Computed values

PET-OMat-S (machine-learned potential) run on thortveitite-type cadmium pyrovanadate finished: VRH shear modulus G = 24.60 GPa, modulus of elasticity (Hill average) = 67.00 GPa, ν (Hill average) = 0.362, longitudinal acoustic velocity (polycrystalline average) = 5.051 km/s, aggregate shear-wave velocity V_S = 2.352 km/s, elastic Debye temperature θ_D = 320.5 K
r2SCAN run on Ag2HgSiTe4 in I-42m, (100) surface, 6.3 Å film finished: IP = 5.36 eV
EAM (force field) run on Co₃FeTi₄ in Im3̄m, no. 229 finished: aggregate shear-wave velocity V_S = 2.460 km/s, elastic Debye temperature θ_D = 341.5 K
r2SCAN+rVV10 run on GeSb₂S₂Te₂ in R3m, no. 160, freestanding sheet, 2 layers (remark: doubtful) finished: theoretical electronic band gap = 0.55 eV
PBE+D3(BJ) run on ordered In₀.₅Ga₀.₅Se₀.₅Te₀.₅, freestanding sheet (remark: doubtful) finished: electron affinity χ = 4.35 eV
r2SCAN run on (100) ordered AlP₀.₈As₀.₂ surface in Imm2, no. 44, 3.9 Å film finished: average distance from each atom to its closest neighbor = 2.293 Å, film thickness t from the outermost nuclear positions = 2.689 Å, minimum interatomic distance = 2.279 Å
PBE run on Al6P5N in P31m, S substituting for P (site 1 of 2), 1 in 15 (remark: doubtful: it includes the strain energy of another functional's geometry) finished: substitution energy E_sub = 0.04 eV
PBE+D3(BJ) run on ordered GaTe₀.₂₅Se₀.₇₅ in P3m1, no. 156, neutral gallium vacancy (V_Ga) (site 1 of 4), 32-atom cell finished: average outward movement of the atoms coordinating the defect site = -0.506 Å, largest displacement magnitude among host-lattice atoms = 1.246 Å
PBE0@PBE run on (0001) alpha-quartz germania surface, 5.7 Å film finished: IP = 9.93 eV
PBE run on (101̄0) 4H hexagonal elemental silver surface, 10.2 Å film (remark: doubtful) finished: N(E) within ~0.2 eV of E_F = 0.324 states/eV per atom
PET-OMAD-S (machine-learned potential) run on (0001) β-silicon nitride surface, 7.3 Å film finished: specific surface energy = 2.83 J/m^2; vs experiment: Si3N4 (phase not stated): mean surface energy 1.8 J/m² (clean powder)
PBE run on PtKCsCl₃Br₃ in R3m, no. 160, sodium dopant on a potassium site (Na_K), 1 in 4 finished: unit-cell edge length a = 7.491 Å, c lattice constant = 18.52 Å, average nearest-neighbor distance at the 13-coordinate dopant site = 3.820 Å, relative change in volume per atom = 0.163 %
r2SCAN+rVV10 run on ordered NbAs₀.₂₅P₀.₇₅ in C2, no. 5 finished: N(E) within ~0.4 eV of E_F = 0.230 states/eV per atom
PBEsol run on PtGe2 in Pnnm, (001) surface, 7.3 Å film finished: specific surface energy = 1.22 J/m^2
PBE+D3(BJ) run on InBi₂SbTe₆ in Pm, no. 6 finished: unit-cell edge length a = 7.474 Å, length of lattice vector b = 4.337 Å, c lattice constant = 10.24 Å, volumetric mass density = 7.308 g/cm^3, average distance from each atom to its closest neighbor = 3.014 Å, angle between the a and c axes of the conventional cell = 103.5 degrees
MACE-MPA-0 (machine-learned potential) run on AgKGeF₆ in F4̄3m, no. 216, neutral potassium vacancy (V_K), 36-atom cell, from the pure elements finished: formation energy E_f = 4.48 eV